InBi [P4/nmm], (100)-oriented surface, slab thickness = 9.8 Å / SevenNet-l3i5 (machine-learned potential) / surface energy: 0.27 J m-2